Calculated properties

marcasite FeTe2 (Pnnm) by r²SCAN -> Debye temperature (elastic) 372.4 K
cubic ordered Na0.25Li0.75H (Pm-3m) by PET-OMAD-S (machine-learned potential) -> polycrystalline shear wave velocity 4.665 km/s, Debye temperature (elastic) 724.8 K
CoIrGe2 (Pmc21) by SevenNet-l3i5 (machine-learned potential) -> Hill-averaged shear modulus G_H 47.45 GPa, E_Hill 128.9 GPa, ν_VRH 0.359, longitudinal wave speed c_L in a polycrystal 4.355 km/s, polycrystalline shear wave velocity 2.043 km/s, Debye temperature (elastic) 280.9 K
orthorhombic SnGe2C2 (Imm2) by r²SCAN -> ρ_calc 5.919 g/cm³, nearest-neighbor distance averaged over all atoms 2.116 angstrom, lattice parameter along the a axis 3.510 angstrom, b-axis lattice constant 3.534 angstrom, lattice parameter c 26.05 angstrom, average nearest-neighbor distance at the 4-coordinate C site 2.012 angstrom
trigonal Rh3NiGa2 (P-3m1), [0001]–[11-20] shear strain: +1.5% by HSE06 -> magnetic moment per atom 0.3 μB per atom
tetragonal Mg3SnSe4 (I-42m) by r²SCAN -> lattice parameter along the a axis 6.175 angstrom, lattice parameter c 12.15 angstrom, ρ_calc 3.637 g/cm³, nearest-neighbor distance averaged over all atoms 2.621 angstrom
Ta6AgPd3 (Amm2) by EAM (force field) -> lowest Γ-point phonon frequency excluding acoustic modes (imaginary reported as negative) 55.17 cm⁻¹
tetragonal Sc4Zr (I4/m) by LDA -> electronic DOS in a window of about ±0.2 eV centered on the Fermi energy 1.504 states/eV per atom
monoclinic Tl3Ga3SSe5 (Cm) by r²SCAN+D3(BJ) -> orientationally averaged effective hole mass (harmonic average) 0.191 m_e
rhombohedral KAsTe2 (R3m) by PBEsol+D3(BJ) -> volume 30 Å^3/atom
tetragonal Ta3Zr5 (P4/mmm) by AM05 -> ΔH_f 0.2 eV/atom
monoclinic Cu2ZnIn2Se4S (Cm) by r²SCAN (remark: doubtful: the gap is so narrow that the bands may be inverted) -> orientationally averaged effective hole mass (harmonic average) 0.164 m_e
orthorhombic BaSn2O3 (Imma) by SevenNet-l3i5 (machine-learned potential) (remark: doubtful: it relaxed to a cell whose proportions differ from the given one's by over 8%; without LO-TO splitting) -> highest-frequency Γ mode without LO–TO splitting 444 cm⁻¹
tetragonal CaAuZn3 (I4mm) by r²SCAN -> volume 19 Å^3/atom
orthorhombic Be2Cd3SSe4 (Imm2) by PBEsol -> ΔH_f -0.6 eV/atom
tetragonal Cd2ZnSe2Te (I-4m2) by Stillinger-Weber (force field) -> second-order elastic constant C44 27.52 GPa, ν_VRH 0.300, longitudinal wave speed c_L in a polycrystal 3.820 km/s, polycrystalline shear wave velocity 2.042 km/s, Debye temperature (elastic) 224.1 K